Simulation summary

crystal; space group; system; functional; remark; result
cubic yttrium oxide; Ia-3; N_{O}–N_{O} pair, charge state +2, C2 symmetry; PBEsol at r2SCAN's lattice; -; bond length N-N (at the defect) 1.276 Å
cassiterite (tin dioxide); -; Sc_{Sn}, charge +1, spin 1, about C2v symmetry, nucleus: Sc with 6 O at 2.01 to 2.27 Å, part of the defect, 2.27 Å from the atom with the most spin; r2SCAN on HSE06 geometries; not checked against measurements; quadrupole coupling eQVzz/h of ⁴⁵Sc -28.5 MHz
ruthenium (10-10) surface, bare before adsorption, with 8.7 × 10¹⁴ F atoms/cm² adsorbed; -; simulation cell with a 0.92 nm² cross-section parallel to the surface; rev-vdW-DF2//r2SCAN+rVV10; "its electronic state is in doubt; r2SCAN+rVV10 missed its lab check on level shifts; r2SCAN+rVV10's magnetism here may be an artefact"; "work function 6.61 eV; change in work function from the unmodified surface 1.59 eV"
NiAl; Pm-3m; kink in the step along [1-11] on the (110) surface, unreconstructed, from the vicinal (6 5 -2) surface with kinks 8.3 Å apart and terraces 7.7 Å wide, the sort of kink that has 0.5 more Al atoms than the crystal and its terraces would have, for the Al atom with 13 neighbours within 2.98 Å; GGA-PBEsol; -; "outward displacement from the bulk site (normal to the vicinal surface) 0.08 Å; mean change in its bond lengths from the bulk 0.0 %"